Calculated properties

crystal & space group & case & method & remark & result \\
\hline
InAlP2 (P-4m2) with O on 3.12% of the P sites (6.8×10²⁰ cm⁻³) & - & ordered alloy, periodic array of neutral dopants, at the undoped r2SCAN lattice & DFT-r2SCAN & not checked against measurements & mean linear eigenstrain of the cell -0.347 %; (c − c₀)/c₀ expected on cell optimisation 0.460 %; relative change in lattice parameter perpendicular to c at zero stress -0.751 %; lattice strain Δa/a_0 normalised by the number of dopant atoms per unit volume -5.10 Å^3; calculated change in E_g due only to the lattice strain from the dopants -0.060 eV \\
reaction Ir(acac)(CO)2* → Ir(CH3C(O)CC(CH3)O)(CO)2* + H* on Ir(211) precovered with 5.5 H per nm² & - & 1.82 nm² cell, acac: acetylacetonate & optB88-vdW//rev-vdW-DF2 & the same calculation in rev-vdW-DF2 missed its lab check on clean surfaces' barriers; the barrier may be far too high, as the path may not begin at the reactant's lowest pose & E_TS − E(gas-phase reactant) -1.95 eV; ΔΔE_TS (covered − clean, each vs. gas phase) 1.17 eV \\
galena (PbS) & Fm-3m & interstitial Au, with the pure elements as reservoirs & rev-vdW-DF2 with HSE06 band edges & a lower state may be missing; not checked against measurements & ΔH_f (E_F = E_VBM + E_g/2) 1.70 eV; q minimizing the formation energy E_f(q) at E_F = E_g/2 above the VBM 1 e \\
Ni vacancy on Ni/Si-terminated δ-Ni2Si(011) & - & unreconstructed surface, lowest-energy termination & RPBE & not checked against measurements; may depend on the cell's size; may not be converged with the cell's size; this ideal face wouldn't be stable in equilibrium & E_f^eff at 300 °C (relative to stoichiometric bulk) -0.30 eV \\
gas-phase proton-transfer reaction MoHF5 + H2 → MoH2F4 + HF & - & - & ωB97X-D3(BJ) & a species has a lower, rearranged form & entropy of reaction at 298 K and 1 bar 27.0 J/(mol K); change in zero-point energy on reaction 9.3 kJ/mol \\
the third transition state in the aqueous cleavage of the Si-H bond of SiH(GeH3)2-H (a cluster model of SiGe) by OH⁻ with N(CH3)4⁺ & - & 3 further explicit waters, etchant at 1 mol/L, its parts already together, associative path; at this point: H transfer & ωB97M-V/SMD//B3LYP-D4 & - & IAO-derived charge of the silicon center 0.76 e; IAO partial charge of the leaving hydrogen atom -0.45 e \\
amorphous indium gallium zinc oxide with an atomic ratio of In:Ga:Zn = 10:1:1 & - & O atom (neighbours Ga at 1.84 Å (which has 4 O), Zn at 1.91 Å (4 O), In at 2.13 Å (5 O), In at 2.51 Å (6 O); 2.54 Å from the defect) at an O vacancy with one H 2.5 Å away (charge -1; as H on metal; the missing O was bonded to 2 In and 1 Ga; the metals nearest to the vacant site are In at 1.4 Å, Ga at 1.6 Å, In at 2.2 Å, In at 3.2 Å and In at 3.5 Å) & LAK ΔSCF on r²SCAN geometries & not checked against measurements; a learned potential made the glass; metals trap two of the electrons, and in HSE06 such forms are almost never as stable as charge +1; without the cell's charged background, about 0.2 eV higher per unit of positive charge & ΔE_B(O 1s) with respect to the pristine-film O average 0.20 eV \\
surface reaction SiH2CH3_ads → CH3_ads + SiH2_ads at the Si/Ti-terminated (0001) surface of Ti5Si3 & - & - & r²SCAN+rVV10//rev-vdW-DF2 & not checked against measurements; run without spin, with rev-vdW-DF2's change with spin added; the program warned about an electronic state & reaction energy with each species adsorbed separately -0.15 eV \\
gas-phase dissociative ionization e⁻ + Rh(iPr-amd)(C2H4) → Rh(iPr-amd) + C2H4⁺ + 2 e⁻ & - & iPr-amd: N,N'-diisopropylacetamidinato & PBE0-D3(BJ)//ωB97X-D3(BJ) & not checked against measurements; a ground state's spin is unsure & E_th (thermochemical, 0 K) 12.22 eV \\
the reaction ZrI4(g) + 4 SiH2I2(g) → ZrSi2(s) + 2 SiI2(g) + 8 HI(g) & - & - & optB88-vdW//rev-vdW-DF2 & this method missed its lab check, putting depositions too far uphill & reaction energy from total electronic energies 8.42 eV; reaction free energy ΔG(T = 200 °C, p_i = 1 bar for each gas) 4.98 eV; reaction free energy ΔG(T = 300 °C, p_i = 1 bar for each gas) 4.35 eV; reaction free energy ΔG(T = 400 °C, p_i = 1 bar for each gas) 3.71 eV \\
otherwise clean Si(001)-2×1 with in-plane strain ε∥ = +1.5% & - & reaction SiH2Cl* → SiHCl* + H* (decomposition of an adsorbed fragment; the group's H moves to a surface Si atom that is two bonds from its site) at the two atoms of one dimer (Si-SiH2Cl and Si-Cl), 2.44 nm² surface cell & rev-vdW-DF2//r²SCAN+rVV10 & not checked against measurements; a bare dimer is flat rather than buckled in some state; a ligand bridges two atoms, which the equation doesn't show; a state may be no true minimum; its electronic state is in doubt; on this stretched face a flat dimer may be lower; the reference surface relaxed to a lower form & reaction energy 0.41 eV \\
clean Pt(111) & - & Si atom (in SiH; bonded to H, and to 3 Pt of the surface) of reacted SiH2I2 (split into SiH (on Pt), H (on Pt) and 2 × I (on Pt)), 0.94 nm⁻² coverage & r²SCAN+rVV10 & other products may be lower & Si–H bond length 1.49 angstrom; length of the shortest bond from silicon to surface platinum 2.26 angstrom; Si-Pt bond length to surface (max) 2.29 angstrom; height along the surface normal, measured from the adsorbate-free slab's topmost heavy atom 1.7 angstrom \\
hydroxylated (-111) surface of monoclinic HfO2 with 2.3 terminal and 2.3 bridging OH groups per nm² & - & S atom (in F3S; bonded to 3 F, and to O of the surface) of reacted SF4 (split into F3S (on O) and F (on Hf)), 0.76 nm⁻² coverage & r²SCAN on r²SCAN+rVV10 geometries & other products may be lower; less sure, as electrons probably drifted into a level that the hole pulls down & net Bader charge of the core-ionized sulfur atom, core-hole charge included 2.02 e; number of electrons gained by the adsorbate on core-hole formation from Bader analysis, which overestimates the charge transfer 0.58 \\
gaseous SbCl3(py) & - & name: trichloro(pyridine)antimony & ωB97M-V without VV10//ωB97X-D3(BJ) & - & net dipole moment 7.79 D \\
bare hexagonal La2O3(0001) & - & C atom (in C2H5S; bonded to 3 H and C) of reacted EtSH (split into C2H5S (on La) and H (on O)), coverage 0.83 per nm² & r²SCAN+rVV10 & other products may be lower & C–H bond length 1.09 angstrom; length of the C–C bond 1.52 angstrom; height along the surface normal, measured from the adsorbate-free slab's topmost heavy atom 3.8 angstrom \\
a-Si3N4 with 4.3 NH2/nm² and 4.3 NH/nm² & - & etch step (*N)2(*NH)Si(NH2) + HF(g) + NH3(g) → (*N)(*NH)SiF(NH2) + *NH + NH3(g) (HF breaking the Si-N back bond (to *N), with NH3 as the proton's relay), at the Si atom initially coordinated to four N atoms at 1.71, 1.71, 1.81 and 1.85 Å, breaking the 1.81 Å bond, 1.16 nm² supercell & r²SCAN+rVV10 & its edge-sharing tetrahedra may be unusually reactive; one patch of a glass that a learned potential made; one site of one small amorphous model; the surface is metastable, as it has a lower form & d(Si–F) of the new bond in the product 1.65 angstrom; d(N–H) of the new bond in the product 1.02 angstrom \\
a shorted capacitor of polar (Pca21) Hf0.5Zr0.5O2 (001) between O-ended IrO2(100) electrodes & - & 8 cation planes thick, ordered alloy, rutile IrO2 strained to fit the film, abrupt single-domain model, polarization counted from cubic fluorite, with 1/2 O added and 1/2 H added for each outermost cation at its top interface, polarized toward the top interface & HSE06 band edges on the r²SCAN+rVV10 line-up & this method missed its lab check; sensitive to spin & Schottky barrier for electrons Φ_Bn (P away from the contact) 4.04 eV; electron barrier Φ_e at the interface with positive bound polarization charge 4.17 eV; hole barrier height for polarization directed away from the interface 1.75 eV; hole barrier Φ_h at the interface with positive bound polarization charge 1.61 eV \\
amorphous InGaZnO4 slab bearing 6.9 OH per square nanometer of surface & - & band of the antisymmetric deformation of CH3 bonded to C (mixed with the scissor of CH2 bonded to C and N; 4 modes per cell) at the reacting site before the step O-SiH2(NEt2)* + H2O → O-SiH2(OH)* + HNEt2 (earlier: SiH2(NEt2)2 binds at O-H and loses NEt2 as HNEt2), cell area 1.2 nm² & r²SCAN+rVV10 & not checked against measurements; one small patch, and a learned potential made the glass & IR intensity per cell with the field normal to the surface 6.9 km/mol \\
ordered Ga0.75Al0.25P & #215 & Ga-site Ta (TaGa), atomically ordered alloy & r²SCAN with HSE06 band edges & spin-orbit coupling matters here, and is left out; less sure for a partly filled d or f shell & (2+/+) level relative to the valence band maximum 0.45 eV; (2+/+) level's depth below the conduction band minimum 1.84 eV; (+/0) level relative to the valence band maximum 1.01 eV; (+/0) level's depth below the conduction band minimum 1.27 eV \\
bare W(110) & - & Si atom (bonded to 4 W of the surface) of reacted SiH2 (split into Si (on W) and 2 × H (on W)), coverage 0.88 per nm² & r²SCAN ΔSCF on r²SCAN+rVV10 geometries & its lab check passed, but had no case like this; other products may be lower & Si 2p3/2 core-level binding energy (CLBE, Fermi-level reference, aligned to one measured peak) 98.11 eV \\
gaseous ZrCpBr & - & name: bromo(cyclopentadienyl)zirconium & binary-encounter-Bethe (BEB) theory on G0W0 levels//ωB97X-D3(BJ) & not checked against measurements & maximum total electron ionization cross section σ_max 22.2 Å²; electron energy E_max at peak ionization cross section 64 eV \\
amorphous Al2O3 bearing 7.2 OH groups per square nanometer & - & O atom (bonded to H and P; accepting an H bond from O, donating an H bond to O) of intact adsorbed BuPO3H2, 0.45 nm⁻² coverage & r²SCAN ΔSCF on r²SCAN+rVV10 geometries & its lab check passed, but had no case like this; one small patch, and a learned potential made the glass; the surface is metastable, as it has a lower form & E_B(O 1s) (adsorbate-free surface E_vac = 0, calibrated to one experimental line) 538.42 eV; ΔE_B(O 1s) relative to the substrate line 2.39 eV; O 1s initial-state shift vs. the substrate line 1.77 eV; final-state contribution to the O 1s core-level shift relative to the substrate peak 0.62 eV \\
4H-silicon carbide & - & Mg–B complex (MgSi–BSi), 4H polytype, charge -1, C1 symmetry, local vibrational mode: the highest of 3, mostly of atoms other than the defect's B, in a phonon gap & PBEsol at r²SCAN's lattice & its lab check passed, but had no case like this; the ground state's spin is unsure & mode frequency (harmonic) 711 cm-1 \\
bare Ru(0001) & - & band of the symmetric Ti-Cl stretch of Cl bonded to Ru and Ti (mixed with the Ru-Cl stretch of Cl bonded to Ru and Ti; one mode per cell) at the reacting site before the step TiCl3* → TiCl2* + Cl* (earlier: TiCl4 dissociates at its bond to Cl), 1.0 nm² cell & r²SCAN+rVV10 & - & d_avg of the bonds involved in the stretching mode 2.324 angstrom; Cartesian force constant of the bonded pair projected onto the bond axis 7.2 eV/Å²; fraction of the band's vibrational character from the assigned motion 71 % \\